Formula  System  Functional  Remark  Result
non-crystalline In–Ga–Zn oxide with [In]:[Ga]:[Zn] = 3:2:1  O atom (bonded to 1 In, 1 Ga and 1 Zn; to 2 Ga and 1 Zn without the defect; 2.89 Å from the defect) at an O vacancy with one H 2.3 Å away (charge -1; as H on metal; the missing O was bonded to 2 In and 2 Ga; the metals nearest to the vacant site are In at 1.8 Å, Ga at 2.2 Å, In at 2.4 Å, Ga at 2.4 Å and In at 2.8 Å)  LAK on r2SCAN geometries  such values missed their lab check; a learned potential made the glass; metals trap two of the electrons, and in HSE06 such forms are almost never as stable as charge +1  nuclear quadrupole coupling constant C_Q of ¹⁷O 4.17 MHz
non-crystalline In–Ga–Zn oxide with [In]:[Ga]:[Zn] = 2:3:1  O atom (bonded to 1 Ga and 2 Zn; 3.57 Å from the defect) at an O vacancy holding one H (charge -1; as H on metal; the missing O was bonded to 2 In and 1 Ga; nearest metals In at 1.6 Å, Ga at 2.4 Å, In at 2.4 Å, Ga at 2.8 Å and Zn at 3.1 Å)  HSE06 on r2SCAN geometries  such values missed their lab check; a learned potential made the glass; metals trap two of the electrons, and in HSE06 such forms are almost never as stable as charge +1  nuclear quadrupole coupling constant C_Q of ¹⁷O 4.88 MHz
amorphous indium gallium oxide with an atomic In:Ga ratio of 1:2  O atom (bonded to 1 In and 2 Ga at 1.94 to 2.19 Å), quenched, defect-free, sample ID 3  DFT (r2SCAN)  such values missed their lab check; a learned potential made the glass  nuclear quadrupole coupling constant C_Q of ¹⁷O 2.98 MHz; quadrupolar asymmetry 0.84
amorphous In-Zn oxide (In:Zn = 1:5)  O atom (bonded to 4 Zn at 1.92 to 2.11 Å) (the higher in coupling of 2 such), defect-free, quenched sample 6  DFT (r2SCAN)  such values missed their lab check; a learned potential made the glass; the sign means little, as η is near 1  nuclear quadrupole coupling constant C_Q of ¹⁷O 2.39 MHz; quadrupolar asymmetry 0.95
amorphous In-Zn oxide (In:Zn = 2:1)  O atom (bonded to 3 In and 1 Zn at 2.01 to 2.35 Å), defect-free, quenched sample 5  DFT (r2SCAN)  such values missed their lab check; a learned potential made the glass  nuclear quadrupole coupling constant C_Q of ¹⁷O 2.52 MHz; quadrupolar asymmetry 0.79
amorphous indium zinc oxide with an atomic In:Zn ratio of 5:1  O atom (bonded to 3 In and 1 Zn; 2.83 Å from the defect) at an O vacancy (charge 0; the missing O was bonded to 3 In; nearest metals In at 1.7 Å, In at 1.8 Å, In at 2.1 Å, In at 3.5 Å and In at 3.8 Å)  DFT (r2SCAN)  such values missed their lab check; a learned potential made the glass; it may ionize in a larger cell  nuclear quadrupole coupling constant C_Q of ¹⁷O -3.19 MHz; quadrupolar asymmetry 0.82
non-crystalline In–Ga–Zn oxide with [In]:[Ga]:[Zn] = 3:1:1  O atom (bonded to 4 In; 2.64 Å from the defect) at an O vacancy (charge 0; the missing O was bonded to 2 In, 1 Ga and 1 Zn; nearest metals Ga at 1.4 Å, In at 2.0 Å, In at 2.2 Å, Zn at 2.6 Å and Ga at 3.2 Å)  DFT (r2SCAN)  such values missed their lab check; a learned potential made the glass; it may ionize in a larger cell  nuclear quadrupole coupling constant C_Q of ¹⁷O -2.06 MHz; quadrupolar asymmetry 0.57
amorphous Ga-Zn oxide (Ga:Zn = 5:1)  O atom (bonded to 3 Ga; 2.25 Å from the defect) at an O vacancy (charge 0; the missing O was bonded to 3 Ga; nearest metals Ga at 1.6 Å, Ga at 1.7 Å, Ga at 2.3 Å, Ga at 3.2 Å and Ga at 3.3 Å)  LAK on r2SCAN geometries  such values missed their lab check; a learned potential made the glass; includes a lasting rearrangement of the glass; the sign means little, as η is near 1  nuclear quadrupole coupling constant C_Q of ¹⁷O 5.07 MHz
amorphous indium zinc oxide with an atomic In:Zn ratio of 1:3  O atom (bonded to 1 In and 3 Zn; 3.13 Å from the defect) at an O vacancy holding one H (charge -1; as H on metal; the missing O was bonded to 1 In and 3 Zn; nearest metals Zn at 1.5 Å, Zn at 1.9 Å, In at 2.2 Å, Zn at 2.7 Å and Zn at 2.9 Å)  HSE06 on r2SCAN geometries  such values missed their lab check; a learned potential made the glass; it may ionize in a larger cell; metals trap two of the electrons, and in HSE06 such forms are almost never as stable as charge +1; the sign means little, as η is near 1  nuclear quadrupole coupling constant C_Q of ¹⁷O 2.82 MHz
amorphous indium gallium oxide with an atomic In:Ga ratio of 1:5  O atom (bonded to 3 Ga; 2.30 Å from the defect) at interstitial H (charge -1; as H on metal; nearest metals Ga at 1.7 Å, Ga at 1.8 Å, Ga at 2.7 Å, Ga at 3.2 Å and Ga at 3.2 Å)  LAK on r2SCAN geometries  such values missed their lab check; a learned potential made the glass; usually not the lowest form at this charge  nuclear quadrupole coupling constant C_Q of ¹⁷O 5.35 MHz
amorphous indium gallium oxide with an atomic In:Ga ratio of 2:1  O atom (bonded to 4 In at 2.12 to 2.36 Å), quenched, defect-free, sample ID 7  HSE06 on r2SCAN geometries  such values missed their lab check; a learned potential made the glass  nuclear quadrupole coupling constant C_Q of ¹⁷O 2.64 MHz
non-crystalline In–Ga–Zn oxide with [In]:[Ga]:[Zn] = 1:4:1  O atom (bonded to 1 In and 2 Ga at 1.83 to 2.35 Å), quenched, defect-free, sample ID 5  DFT (r2SCAN)  such values missed their lab check; a learned potential made the glass; the sign means little, as η is near 1  nuclear quadrupole coupling constant C_Q of ¹⁷O -4.48 MHz; quadrupolar asymmetry 0.92
amorphous gallium zinc oxide with an atomic Ga:Zn ratio of 1:1  O atom (bonded to 1 Ga and 2 Zn; to 1 Ga and 3 Zn without the defect; 2.42 Å from the defect) at interstitial H (charge -1; as a hydroxyl; nearest metals Zn at 2.3 Å, Zn at 2.4 Å, Ga at 2.6 Å, Zn at 2.9 Å and Ga at 2.9 Å)  DFT (r2SCAN)  such values missed their lab check; a learned potential made the glass; metals trap two of the electrons; includes a lasting rearrangement of the glass  nuclear quadrupole coupling constant C_Q of ¹⁷O 5.53 MHz; quadrupolar asymmetry 0.58
Ga<sub>2</sub>O<sub>3</sub> with an amorphous structure  O atom (bonded to 3 Ga at 1.83 to 2.01 Å) (the highest in coupling of 5 such), quenched, defect-free, sample ID 6  HSE06 on r2SCAN geometries  such values missed their lab check; a learned potential made the glass  nuclear quadrupole coupling constant C_Q of ¹⁷O 6.48 MHz
amorphous Ga-Zn oxide (Ga:Zn = 2:1)  O atom (bonded to 2 Ga and 1 Zn; 2.94 Å from the defect) at interstitial H (charge -1; as a hydroxyl; nearest metals Ga at 2.5 Å, Zn at 2.5 Å, Zn at 2.5 Å, Zn at 2.6 Å and Ga at 2.7 Å)  DFT (r2SCAN)  such values missed their lab check; a learned potential made the glass; metals trap two of the electrons; includes a lasting rearrangement of the glass  nuclear quadrupole coupling constant C_Q of ¹⁷O 5.47 MHz; quadrupolar asymmetry 0.74
amorphous indium zinc oxide with an atomic In:Zn ratio of 1:1  O atom (of a hydroxyl; neighbours In at 2.16 Å (which has 6 O), In at 2.22 Å (5 O); H at 0.978 Å; 0.98 Å from the defect) at interstitial H (charge -1; as a hydroxyl; nearest metals Zn at 2.5 Å, In at 2.6 Å, In at 2.8 Å, Zn at 2.8 Å and In at 3.5 Å)  LAK on r2SCAN geometries  such values missed their lab check; a learned potential made the glass; it may ionize in a larger cell; metals trap two of the electrons, and in HSE06 such forms are almost never as stable as charge +1; includes a lasting rearrangement of the glass  nuclear quadrupole coupling constant C_Q of ¹⁷O -5.82 MHz; quadrupolar asymmetry 0.77
amorphous indium gallium oxide with an atomic In:Ga ratio of 1:1  O atom (bonded to 3 In and 1 Ga; 3.94 Å from the defect) at interstitial H (charge +1; as a hydroxyl; nearest metals Ga at 2.3 Å, Ga at 2.5 Å, In at 2.7 Å, In at 2.8 Å and Ga at 3.3 Å)  LAK on r2SCAN geometries  such values missed their lab check; a learned potential made the glass; includes a lasting rearrangement of the glass  nuclear quadrupole coupling constant C_Q of ¹⁷O 1.17 MHz
non-crystalline In–Ga–Zn oxide with [In]:[Ga]:[Zn] = 1:3:6  O atom (bonded to 2 Ga and 2 Zn; 3.07 Å from the defect) at an O vacancy (charge 0; the missing O was bonded to 2 Ga and 2 Zn; nearest metals Ga at 1.5 Å, Zn at 1.6 Å, Zn at 2.3 Å, Ga at 2.7 Å and Ga at 3.5 Å)  DFT (r2SCAN)  such values missed their lab check; a learned potential made the glass  nuclear quadrupole coupling constant C_Q of ¹⁷O -1.94 MHz; quadrupolar asymmetry 0.37
amorphous indium zinc oxide with an atomic In:Zn ratio of 1:2  O atom (bonded to 2 In and 2 Zn at 1.98 to 2.22 Å), quenched, defect-free, sample ID 6  DFT (r2SCAN)  such values missed their lab check; a learned potential made the glass; the sign means little, as η is near 1  nuclear quadrupole coupling constant C_Q of ¹⁷O -2.59 MHz; quadrupolar asymmetry 0.92
amorphous gallium zinc oxide with an atomic Ga:Zn ratio of 1:5  O atom (bonded to 1 Ga and 3 Zn at 1.84 to 2.09 Å), quenched, defect-free, sample ID 6  DFT (r2SCAN)  such values missed their lab check; a learned potential made the glass; the sign means little, as η is near 1  nuclear quadrupole coupling constant C_Q of ¹⁷O 3.12 MHz; quadrupolar asymmetry 0.90
InGaZnO<sub>4</sub> with an amorphous structure  O atom (bonded to 2 In and 1 Zn; 2.89 Å from the defect) at an O vacancy with one H 3.5 Å away (charge -1; as H on metal; the missing O was bonded to 3 In and 1 Ga; the metals nearest to the vacant site are In at 1.6 Å, In at 1.8 Å, In at 2.2 Å, Zn at 3.5 Å and Ga at 3.6 Å)  HSE06 on r2SCAN geometries  such values missed their lab check; a learned potential made the glass; metals trap two of the electrons, and in HSE06 such forms are almost never as stable as charge +1  nuclear quadrupole coupling constant C_Q of ¹⁷O 5.32 MHz
non-crystalline In–Ga–Zn oxide with [In]:[Ga]:[Zn] = 2:1:2  O atom (bonded to 1 In, 1 Ga and 1 Zn; 3.97 Å from the defect) at an O vacancy holding one H (charge +1; as H on metal; the missing O was bonded to 1 In, 1 Ga and 1 Zn; nearest metals Ga at 1.9 Å, Zn at 2.2 Å, Zn at 2.7 Å, In at 3.0 Å and Ga at 3.7 Å)  HSE06 on r2SCAN geometries  such values missed their lab check; a learned potential made the glass; the sign means little, as η is near 1  nuclear quadrupole coupling constant C_Q of ¹⁷O -3.85 MHz
non-crystalline In–Ga–Zn oxide with [In]:[Ga]:[Zn] = 10:1:1  O atom (bonded to 3 In and 1 Zn; 3.32 Å from the defect) at an O vacancy holding one H (charge -1; as H on metal; the missing O was bonded to 4 In; nearest metals In at 2.0 Å, In at 2.4 Å, Zn at 2.6 Å, In at 2.8 Å and In at 2.8 Å)  LAK on r2SCAN geometries  such values missed their lab check; a learned potential made the glass; it may ionize in a larger cell; metals trap two of the electrons, and in HSE06 such forms are almost never as stable as charge +1; includes a lasting rearrangement of the glass  nuclear quadrupole coupling constant C_Q of ¹⁷O 0.89 MHz
amorphous In-Ga-Zn oxide (In:Ga:Zn = 1:3:2)  O atom (bonded to 1 In and 2 Ga at 1.83 to 2.12 Å), defect-free, quenched sample 8  HSE06 on r2SCAN geometries  such values missed their lab check; a learned potential made the glass  nuclear quadrupole coupling constant C_Q of ¹⁷O 5.17 MHz